Calculated properties

We ran r²SCAN with HSE06's shift on glassy zirconium lanthanum oxide (La/(Zr+La) = 0.1) (remark: a learned potential made the glass) and found that its theoretical optical band gap (Tauc) is 5.12 eV and its real part of the refractive index at 633 nm is 2.192.
When glassy ZrSiLaOx (Zr:Si:La = 55:37:8) is calculated with r²SCAN+rVV10 (remark: a learned potential made the glass), the ρ is 4.446 g/cm³, the Young's modulus E is 103 GPa, the average cation coordination number is 5.51, the mean bond length ⟨d⟩ is 2.035 angstrom and the energy of formation is -3.40 eV/atom.
We ran r²SCAN with HSE06's shift on amorphous In72Ga18Zn10 oxide (remark: a learned potential made the glass) and found that its real part of the refractive index at 633 nm is 2.104.
When glassy In-Ga-Sn-O (cation ratio In:Ga:Sn = 44:34:22) is calculated with r²SCAN (remark: a learned potential made the glass), the ε(0) is 14.7.
When glassy ZrHfAlOx (Zr:Hf:Al = 39:37:24) is calculated with r²SCAN (remark: a learned potential made the glass), the ε(0) is 17.9.
We ran r²SCAN+rVV10 on glassy In–Ge–Sb–Se (6 at.% In, 23 at.% Ge, 22 at.% Sb and 49 at.% Se) (remark: a learned potential made the glass) and found that its ρ is 5.200 g/cm³, its Young's modulus E is 28.7 GPa, its mean number of nearest neighbours is 3.00, its mean bond length ⟨d⟩ is 2.606 angstrom and its energy of formation is -0.177 eV/atom.
When glassy TaZrAlOx (Ta:Zr:Al = 73:22:5) is calculated with r²SCAN with HSE06's shift (remark: a learned potential made the glass), the theoretical optical band gap (Tauc) is 4.69 eV and the real part of the refractive index at 633 nm is 2.135.
When glassy Sn–Ge–Sb–Te (14 at.% Sn, 18 at.% Ge, 27 at.% Sb and 41 at.% Te) is calculated with r²SCAN with HSE06's shift (remark: a learned potential made the glass; this method failed a lab check: Tauc gap, between like materials), the theoretical optical band gap (Tauc) is 0.328 eV.
We ran r²SCAN with HSE06's shift on glassy tantalum titanium oxide (Ti/(Ta+Ti) = 0.05) (remark: a learned potential made the glass) and found that its theoretical optical band gap (Tauc) is 4.48 eV and its real part of the refractive index at 633 nm is 2.131.
We ran r²SCAN on amorphous Mo42Cu36Al22 (remark: a learned potential made the glass) and found that its ρ is 8.050 g/cm³, its mean number of nearest neighbours is 12.4, its mean bond length ⟨d⟩ is 2.724 angstrom and its energy of formation is 0.0940 eV/atom.
We ran r²SCAN on melt-quenched amorphous Fe–Sc–B (74 at.% Fe, 14 at.% Sc and 12 at.% B) (remark: a learned potential made the glass) and found that its ρ is 6.454 g/cm³, its mean number of nearest neighbours is 12.1, its mean bond length ⟨d⟩ is 2.602 angstrom and its energy of formation is 0.0199 eV/atom.
When glassy As–Te–Se–S (20 at.% As, 42 at.% Te, 18 at.% Se and 20 at.% S) is calculated with r²SCAN (remark: a learned potential made the glass), the ε(0) is 19.2.
We ran r²SCAN with HSE06's shift on glassy Si-B-La-O-N (cation ratio Si:B:La = 55:32:13, N/(N+O) = 0.28) (remark: a learned potential made the glass) and found that its real part of the refractive index at 633 nm is 1.708.
When glassy SiBAlLiOx (Si:B:Al:Li = 56:25:10:9) is calculated with r²SCAN (remark: a learned potential made the glass), the ε(0) is 4.07.
We ran r²SCAN on glassy InZnMgOx (In:Zn:Mg = 56:36:8) (remark: a learned potential made the glass) and found that its ε(0) is 14.0.
When glassy tantalum silicon aluminum hafnium oxide (Si/(Ta+Si+Al+Hf) = 0.09, Al/(Ta+Si+Al+Hf) = 0.06, Hf/(Ta+Si+Al+Hf) = 0.05) is calculated with r²SCAN+rVV10 (remark: a learned potential made the glass), the ρ is 6.984 g/cm³, the Young's modulus E is 88.7 GPa, the average cation coordination number is 5.35, the mean bond length ⟨d⟩ is 1.926 angstrom and the energy of formation is -3.05 eV/atom.
When glassy Ga–As–Se–S (30 at.% Ga, 25 at.% As, 14 at.% Se and 31 at.% S) is calculated with r²SCAN+rVV10 (remark: a learned potential made the glass), the ρ is 4.106 g/cm³, the Young's modulus E is 38.8 GPa, the mean number of nearest neighbours is 3.16, the mean bond length ⟨d⟩ is 2.388 angstrom and the energy of formation is -0.425 eV/atom.
When amorphous Ge31Sb24Se45 is calculated with r²SCAN with HSE06's shift (remark: a learned potential made the glass; this method failed a lab check: Tauc gap, between like materials), the theoretical optical band gap (Tauc) is 0.803 eV.
When glassy Sn-Ga-In-O (cation ratio Sn:Ga:In = 42:31:27) is calculated with r²SCAN+rVV10 (remark: a learned potential made the glass), the ρ is 6.339 g/cm³, the Young's modulus E is 127 GPa, the average cation coordination number is 5.52, the mean bond length ⟨d⟩ is 2.049 angstrom and the energy of formation is -1.83 eV/atom.
We ran r²SCAN with HSE06's shift on glassy Sb–Te–Se (32 at.% Sb, 50 at.% Te and 18 at.% Se) (remark: a learned potential made the glass; this method failed a lab check: Tauc gap, between like materials) and found that its theoretical optical band gap (Tauc) is 0.650 eV.
When amorphous Si77Y23 oxynitride with 17% N is calculated with r²SCAN+rVV10 (remark: a learned potential made the glass), the ρ is 3.189 g/cm³, the Young's modulus E is 99.0 GPa, the average cation coordination number is 4.55, the mean bond length ⟨d⟩ is 1.878 angstrom and the energy of formation is -2.79 eV/atom.
When glassy AlYHfOx (Al:Y:Hf = 74:18:8) is calculated with r²SCAN+rVV10 (remark: a learned potential made the glass), the ρ is 4.259 g/cm³, the Young's modulus E is 146 GPa, the average cation coordination number is 5.03, the mean bond length ⟨d⟩ is 1.963 angstrom and the energy of formation is -3.40 eV/atom.
When amorphous Ti64Zr36 oxide is calculated with r²SCAN+rVV10 (remark: a learned potential made the glass), the ρ is 4.583 g/cm³, the Young's modulus E is 135 GPa, the average cation coordination number is 6.11, the mean bond length ⟨d⟩ is 2.024 angstrom and the energy of formation is -3.43 eV/atom.
When amorphous Hf52Si27Al11Zr10 oxide is calculated with r²SCAN with HSE06's shift (remark: a learned potential made the glass), the theoretical optical band gap (Tauc) is 5.74 eV and the real part of the refractive index at 633 nm is 1.894.
We ran r²SCAN with HSE06's shift on glassy SiBAlOx (Si:B:Al = 50:33:17) (remark: a learned potential made the glass) and found that its theoretical optical band gap (Tauc) is 7.36 eV and its real part of the refractive index at 633 nm is 1.487.
When amorphous Ge47Te34S19 is calculated with r²SCAN with HSE06's shift (remark: a learned potential made the glass), the real part of the refractive index at 1550 nm is 4.150.
We ran r²SCAN with HSE06's shift on glassy Sn-In-O (cation ratio Sn:In = 71:29) (remark: a learned potential made the glass) and found that its real part of the refractive index at 633 nm is 2.101.
When amorphous Ge22Sb6Se72 is calculated with r²SCAN with HSE06's shift (remark: a learned potential made the glass), the real part of the refractive index at 1550 nm is 2.559.
We ran r²SCAN on melt-quenched amorphous Zr–Ni–P (45 at.% Zr, 44 at.% Ni and 11 at.% P) (remark: a learned potential made the glass) and found that its ρ is 7.259 g/cm³, its mean number of nearest neighbours is 11.8, its mean bond length ⟨d⟩ is 2.823 angstrom and its energy of formation is -0.548 eV/atom.
When glassy ZnInHfGaOx (Zn:In:Hf:Ga = 46:26:15:13) is calculated with r²SCAN with HSE06's shift (remark: a learned potential made the glass), the real part of the refractive index at 633 nm is 2.050.
When amorphous Sb10Se46Te44 is calculated with r²SCAN+rVV10 (remark: a learned potential made the glass), the ρ is 5.255 g/cm³, the Young's modulus E is 17.7 GPa, the mean bond length ⟨d⟩ is 2.655 angstrom and the energy of formation is 0.0437 eV/atom.
When glassy lanthanum aluminum oxide (Al/(La+Al) = 0.42) is calculated with r²SCAN+rVV10 (remark: a learned potential made the glass), the ρ is 5.144 g/cm³, the Young's modulus E is 84.8 GPa, the average cation coordination number is 5.65, the mean bond length ⟨d⟩ is 2.264 angstrom and the energy of formation is -3.52 eV/atom.